Cr(acac)3 on hydroxylated α-Al₂O₃(0001) (15.3 bridging OH/nm²), molecularly adsorbed at 0.73 per nm² | r2SCAN+rVV10 | d_min(H···O) for O-H···O hydrogen bonds donated by the surface: 1.99 Å | largest Δd(Cr-O) on adsorption: 0.019 Å | largest Δd(C-O) on adsorption: 0.016 Å
SiMe3(NMe2) adsorbed on α-quartz SiO2(0001) with 9.7 geminal silanols per nm², coverage 0.70 per nm², intact | r2SCAN+rVV10 | length of the shortest O-H···N H-bond, measured from the surface H atom to the acceptor: 1.49 Å | largest Δd(Si-N) on adsorption: 0.051 Å | largest Δd(C-N) on adsorption: 0.021 Å | largest Δd(Si-C) on adsorption: -0.010 Å
HCHO adsorbed on hydroxylated anatase TiO2(001), with 4.7 terminal OH per nm², coverage 0.78 per nm², intact | r2SCAN+rVV10 (remark: the real surface's reconstruction is left out; at best metastable, as a reacted form is lower in r2SCAN+rVV10) | d_min(H···O) for O-H···O hydrogen bonds donated by the surface: 1.63 Å | largest Δd(C-O) on adsorption: 0.015 Å | largest Δd(C-H) on adsorption: -0.009 Å
pyridine adsorbed on Si(100)-(2×1), with one OH and one H on each dimer, and every OH on the same side of the row, coverage 0.85 per nm², intact | r2SCAN+rVV10 | length of the shortest O-H···N H-bond, measured from the surface H atom to the acceptor: 1.62 Å